crystal; symmetry; theory; heat of formation [eV atom⁻¹]; measured
rock-salt indium(II) selenide; -; PBE; -0.4; InSe (phase not stated): formation enthalpy = -28 kcal/mol (298 K)
TaSiC2; P3m1; PET-OMAD-S (machine-learned potential); 0.1; -
GaInO3; R3c; PBE; -1.7; -
AlGaInAs3; P3m1; PBE; -0.3; -